the aqueous cleavage of the Ti-O bond of Ti(OH)3-OSi(OH)3 (a cluster model of a silicate of Ti) by HF, 3 further explicit waters, etchant at 1 mol/L, a path on which the metal first binds the new group by ωB97M-V/SMD//B3LYP-D4 (remark: this method missed its lab check; includes the metal's uptake of water; the metal may hold too few waters; forms with a further bridge, which can be much lower, were left out) => electronic energy of the reactant complex relative to the separated reactants -88.0 kJ/mol, electronic energy of the first transition state relative to the separated reactants (Ti-F forms) -81.7 kJ/mol, electronic energy of the second intermediate relative to the separated reactants (with the bond whole and a new group other than water on the metal) -89.8 kJ/mol, electronic energy of the third transition state relative to the separated reactants (Ti-O breaks) -78.5 kJ/mol
wet-chemical oxidation of the Si-C bond in a SiOCH low-k dielectric (Si(OH)F₂-CH₃ cluster) by aqueous H₂SO₅, nonconcerted oxidation, 3 additional explicit H₂O, 1 M preformed etchant complex by ωB97M-V/SMD//B3LYP-D4 (remark: this method missed its lab check) => electronic energy of the reactant complex relative to the separated reactants -33.8 kJ/mol, electronic energy of the first transition state relative to the separated reactants (Si-O forms and 2 H transfers) 21.0 kJ/mol, electronic energy of the intermediate relative to the separated reactants (adduct) 10.3 kJ/mol, electronic energy of the product complex relative to the separated reactants -381.1 kJ/mol
aqueous Ta-O scission with HF₂⁻ as the etching species (TaO(OH)₂-OTaO(OH)₂ cluster for Ta₂O₅), extra explicit waters: 4, etchant: 1 M, path: new group binds to the metal first by ωB97M-V/SMD//B3LYP-D4 (remark: this method missed its lab check; includes the metal's uptake of water; the metal may hold too few waters; forms with a further bridge, which can be much lower, were left out) => electronic energy of the reactant complex relative to the separated reactants -166.5 kJ/mol, electronic energy of the first transition state relative to the separated reactants (Ta-F forms) -142.0 kJ/mol, electronic energy of the first intermediate relative to the separated reactants (with the bond whole and a new group other than water on the metal) -211.7 kJ/mol, electronic energy of the second intermediate relative to the separated reactants (with the bond whole and a new group other than water on the metal) -245.5 kJ/mol, electronic energy of the third transition state relative to the separated reactants (2 H transfers) -191.3 kJ/mol, electronic energy of the third intermediate relative to the separated reactants (with the bond whole and a new group other than water on the metal) -218.2 kJ/mol
HF-mediated Si–O bond scission in the SiO₂ model cluster Si(OH)F₂-OSiH₃ in water, associative pathway, 2 additional explicit waters, etchant concentration 1 mol/L by ωB97M-V/SMD//B3LYP-D4 (remark: this method missed its lab check) => electronic energy of the reactant complex relative to the separated reactants -30.5 kJ/mol, electronic energy of the first transition state relative to the separated reactants (Si-F forms and H transfer) -21.9 kJ/mol, electronic energy of the first intermediate relative to the separated reactants (adduct) -48.7 kJ/mol, electronic energy of the second transition state relative to the separated reactants (H transfer) -30.3 kJ/mol, electronic energy of the second intermediate relative to the separated reactants (adduct) -33.2 kJ/mol, electronic energy of the third transition state relative to the separated reactants (Si-O breaks) -29.9 kJ/mol
cleavage of the Si–Si bond in the Si cluster model Si(OH)₃-SiH₂F by aqueous F⁻, associative pathway, 3 additional explicit waters, etchant concentration 1 mol/L by ωB97M-V/SMD//B3LYP-D4 (remark: this method missed its lab check) => electronic energy of the reactant complex relative to the separated reactants -62.8 kJ/mol, electronic energy of the first transition state relative to the separated reactants (Si-F forms) -55.2 kJ/mol, electronic energy of the intermediate relative to the separated reactants (adduct) -65.7 kJ/mol, electronic energy of the second transition state relative to the separated reactants (Si-Si breaks and H transfer) -21.6 kJ/mol, electronic energy of the product complex relative to the separated reactants -162.7 kJ/mol
aqueous reaction in which a water molecule, assisted by H₃PO₄, cleaves the Si-H bond of SiF₃-H, associative pathway, 3 additional explicit waters, etchant concentration 1 mol/L by ωB97M-V/SMD//B3LYP-D4 (remark: this method missed its lab check) => electronic energy of the reactant complex relative to the separated reactants -25.1 kJ/mol, electronic energy of the first transition state relative to the separated reactants (Si-O forms and H transfer) 4.6 kJ/mol, electronic energy of the intermediate relative to the separated reactants (adduct) -38.9 kJ/mol, electronic energy of the second transition state relative to the separated reactants (Si-H breaks and H transfer) 30.2 kJ/mol, electronic energy of the product complex relative to the separated reactants -103.6 kJ/mol
hydrolysis of the Si-Si bond in SiH₂(SiH₃)-SiH₃ (a cluster model of silicon) in aqueous solution, in neat water with 2 additional explicit waters, direct route without adduct formation by ωB97M-V/SMD//B3LYP-D4 (remark: this method missed its lab check) => electronic energy of the reactant complex relative to the separated reactants -18.6 kJ/mol, electronic energy of the transition state relative to the separated reactants (Si-O forms, Si-Si breaks and H transfer) 102.9 kJ/mol, electronic energy of the product complex relative to the separated reactants -81.6 kJ/mol
HF-mediated Ge–Si bond scission in the SiGe model cluster Ge(SiH₃)(OH)₂-SiH₃ in water, direct mechanism with no adduct intermediate, 4 additional explicit waters, etchant concentration 1 mol/L by ωB97M-V/SMD//B3LYP-D4 (remark: this method missed its lab check) => electronic energy of the reactant complex relative to the separated reactants -47.0 kJ/mol, electronic energy of the first transition state relative to the separated reactants (Ge-F forms and Ge-Si breaks) 83.4 kJ/mol, electronic energy of the intermediate relative to the separated reactants (with the bond broken and a new group on the center) 80.2 kJ/mol, electronic energy of the second transition state relative to the separated reactants (2 H transfers) 96.2 kJ/mol, electronic energy of the product complex relative to the separated reactants -75.7 kJ/mol
Si–H cleavage reaction of SiH(OH)₂-H with HF₂⁻ in water, associative pathway, 3 additional explicit waters, etchant concentration 1 mol/L by ωB97M-V/SMD//B3LYP-D4 (remark: this method missed its lab check) => electronic energy of the reactant complex relative to the separated reactants -50.5 kJ/mol, electronic energy of the first transition state relative to the separated reactants (Si-F forms) -21.3 kJ/mol, electronic energy of the intermediate relative to the separated reactants (adduct) -40.0 kJ/mol, electronic energy of the second transition state relative to the separated reactants (Si-H breaks and H transfer) -1.0 kJ/mol, electronic energy of the product complex relative to the separated reactants -126.3 kJ/mol
aqueous-phase F⁻ attack that cleaves the Si–N bond of the SiN_x model cluster Si(NH₂)₃-NH₂, associative pathway, 2 additional explicit waters, etchant concentration 1 mol/L by ωB97M-V/SMD//B3LYP-D4 (remark: this method missed its lab check) => electronic energy of the reactant complex relative to the separated reactants -33.3 kJ/mol, electronic energy of the first transition state relative to the separated reactants (Si-F forms) 1.3 kJ/mol, electronic energy of the first intermediate relative to the separated reactants (adduct) -23.4 kJ/mol, electronic energy of the second transition state relative to the separated reactants (H transfer) -14.1 kJ/mol, electronic energy of the second intermediate relative to the separated reactants (adduct) -31.7 kJ/mol, electronic energy of the third transition state relative to the separated reactants (Si-N breaks) 1.6 kJ/mol
oxidation of the Ge–Si bond in the SiGe cluster model GeH₂(SiH₃)-SiH₃ by Br₂ in aqueous solution, 3 additional explicit water molecules, 1 M etchant, single-step oxidation by ωB97M-V/SMD//B3LYP-D4 (remark: this method missed its lab check) => electronic energy of the reactant complex relative to the separated reactants 6.9 kJ/mol, electronic energy of the transition state relative to the separated reactants (Ge-Br forms, Si-Br forms, Ge-Si breaks and Br-Br breaks) 53.3 kJ/mol, electronic energy of the product complex relative to the separated reactants -321.4 kJ/mol
Si-H bond breaking by aqueous HF₂⁻ etchant on silicon (Si(SiH₃)₃-H cluster model), associative pathway, 6 additional explicit waters, etchant concentration 1 mol/L by ωB97M-V/SMD//B3LYP-D4 (remark: this method missed its lab check) => electronic energy of the reactant complex relative to the separated reactants -19.7 kJ/mol, electronic energy of the first transition state relative to the separated reactants (Si-F forms) 32.7 kJ/mol, electronic energy of the intermediate relative to the separated reactants (adduct) 24.4 kJ/mol, electronic energy of the second transition state relative to the separated reactants (Si-H breaks and 2 H transfers) 69.5 kJ/mol, electronic energy of the product complex relative to the separated reactants -56.7 kJ/mol